antipolar orthorhombic (Pbca) Hf0.5Zr0.5O2 with Mg on 3.12% of the cation sites and W on 3.12% of the cation sites, stress-free, one quasi-random Hf15Zr15MgWO64 cell / r²SCAN+rVV10 / W effective coordination number: 6.6 / mean interatomic distance from W to its bonded neighbors: 1.982 Å / O effective coordination number: 3.4 / mean interatomic distance from O to its bonded neighbors: 2.129 Å